Computed values

| Compound | Space group | Functional | Result |
|---|---|---|---|
| Li2BaGeTe4 | I-42m | HSE06 hybrid DFT | lattice thermal conductivity along a at 300 K by the Boltzmann equation in HSE06 1.69 W/(m K); lattice thermal conductivity along b at 300 K by the Boltzmann equation in HSE06 1.69 W/(m K); lattice thermal conductivity along c at 300 K by the Boltzmann equation in HSE06 1.23 W/(m K); free path beyond which half of the heat is carried at 300 K by the Boltzmann equation in HSE06 16.5 nm; mean lattice thermal conductivity with one isotope of each element at 300 K by the Boltzmann equation in HSE06 1.56 W/(m K); share of the heat-carrying phonons' scattering that is by four-phonon collisions at 300 K by the Boltzmann equation in HSE06 11.3 % |
| Ta-W compound TaW | Pm-3m | r2SCAN meta-GGA | density 18.03 g/cm³; cohesive energy 8.06 eV/atom; states at Fermi level 0.783 per eV per atom |
| La-Pd compound La3Pd4 | R-3 | r2SCAN meta-GGA | magnetic moment 0.00 μB/atom |
| LuAuO2 (lutetium gold oxide) | R-3m | Boltzmann equation in r²SCAN | share of the lattice thermal conductivity that is tunnelling between modes at 300 K by the Boltzmann equation in r2SCAN 1.39 %; ratio of the best direction's lattice thermal conductivity to the worst's at 300 K by the Boltzmann equation in r2SCAN 1.25; lattice thermal conductivity in its worst direction at 300 K by the Boltzmann equation in r2SCAN 7.08 W/(m K); mean width of the phonons, as a share of their frequency, at 300 K by the Boltzmann equation in r2SCAN 2.75 %; mean lattice thermal conductivity in r2SCAN at 300 K 8.3 W/(m K) |